First-principles data

[PBEsol on HSE06 geometries] diamond cubic Si (Fd3̄m, cubic), Fe–Au defect pair (Feᵢ–Au(Si)), charge 0, spin 3/2, about Cs symmetry, nucleus: Si with 4 Si at 2.34 to 2.35 Å, 4.74 Å from the atom with the most spin, mean of 2 alike (remark: another electronic state than HSE06's; not a gapped ground state in this method; the isotropic part lacks core polarization): ²⁹Si isotropic hyperfine coupling constant = -6.22 MHz, axial component b of the ²⁹Si hyperfine tensor (A∥ = a + 2b) = -1.33 MHz
[HSE] 3C-SiC, W atom occupying a Si lattice site, 3C polytype, charge +1, spin 1/2, about D2d symmetry, nucleus: Si with 4 C at 1.88 to 1.89 Å, 5.34 Å from the atom with the most spin, mean of 8 alike (remark: the isotropic part lacks core polarization): ²⁹Si isotropic hyperfine coupling constant = -1.75 MHz, axial component b of the ²⁹Si hyperfine tensor (A∥ = a + 2b) = -0.10 MHz